First-principles data

Cmcm VB(111) on P-3m1 CaMg2As2(10-11) | r²SCAN+rVV10 with HSE06 band edges (remark: this method failed a lab check: a barrier's change between two metals on one substrate) | electron barrier: 1.08 eV | hole barrier: 0.76 eV
Bi-doped NiGe(010)/Ge(001) interface (Bi on Ge site), impurity sheet density 1.55×10¹⁴ cm⁻² | HSE06 (remark: an idealized interface; the same calculation in r2SCAN failed its lab check) | electron barrier: 0.50 eV | hole barrier: 0.25 eV
Zr2Ga/N-terminated diamond (001) contact | r²SCAN with HSE06 band edges (remark: this method failed its lab check) | electron barrier: 3.32 eV | hole barrier: 1.98 eV
gallium (010) in contact with zirconia (210) (polar orthorhombic hafnia structure) | r²SCAN+rVV10 with HSE06 band edges | electron barrier: 1.94 eV
iron (110) (Im-3m)/carbon (110) (Fd-3m) interface | r²SCAN+rVV10 with HSE06 band edges (remark: this method failed a lab check: a barrier's change between two metals on one substrate) | electron barrier: 4.02 eV | hole barrier: 1.29 eV [measured: Fe on C (diamond): Schottky barrier for holes = 0.54 eV ((001) face, hydrogen-terminated surface, I-V)]
ZrNi/AlGaAs2 (001) contact | r²SCAN with HSE06 band edges (remark: this method failed its lab check) | electron barrier: 0.85 eV | hole barrier: 0.89 eV
Fm-3m Rh(110) on R-3m Ba3V2O8(01-12) | r²SCAN+rVV10 with HSE06 band edges (remark: this method failed a lab check: a barrier's change between two metals on one substrate) | electron barrier: 1.81 eV | hole barrier: 3.54 eV
tungsten (110) in contact with yttrium orthovanadate (100) (zircon type) | r²SCAN+rVV10 with HSE06 band edges (remark: the interface didn't stay intact) | electron barrier: 0.34 eV
K(110) on Hf-ended SrHfO3(101) (orthorhombic perovskite structure) | r²SCAN+rVV10 with HSE06 band edges | electron barrier: 0.88 eV
chrome carbide (001) (Pnma)/barium tungstate (001) (I41/a) interface | r²SCAN+rVV10 with HSE06 band edges (remark: this method failed a lab check: a barrier's change between two metals on one substrate) | electron barrier: 1.61 eV | hole barrier: 4.61 eV
LaRu2 (111) (Fd-3m)/alumina (0001) (R-3c) interface | r²SCAN+rVV10 with HSE06 band edges (remark: this method failed a lab check: a barrier's change between two metals on one substrate) | electron barrier: 3.70 eV | hole barrier: 4.50 eV
tantalum digermanide/SiGe (110) contact | r²SCAN with HSE06 band edges | electron barrier: 0.59 eV | hole barrier: 0.45 eV
Fd-3m ScNi2(111) on P-3m1 CaMg2Bi2(0001) | r²SCAN+rVV10 with HSE06 band edges (remark: this method failed a lab check: a barrier's change between two metals on one substrate) | electron barrier: 0.52 eV
niobium diselenide (0001) (P63/mmc)/yttrium orthosilicate (10-1) (C2/c) interface | r²SCAN+rVV10 with HSE06 band edges (remark: this method failed a lab check: a barrier's change between two metals on one substrate) | electron barrier: 4.74 eV | hole barrier: 1.82 eV
vanadium aluminum carbide/silicon (001) contact | r²SCAN with HSE06 band edges (remark: this method failed its lab check) | electron barrier: 0.50 eV | hole barrier: 0.62 eV
tantalum nitride (100) (Fm-3m)/indium antimonide (100) (F-43m) interface | r²SCAN+rVV10 with HSE06 band edges (remark: this method failed a lab check: a barrier's change between two metals on one substrate) | electron barrier: -0.08 eV | hole barrier: 0.17 eV